First-principles data

Formula, Symmetry, System, Method, Surface energy per unit area [J/m²]
Sc6TcPd5, Cmmm, (010) surface, PBEsol, 1.31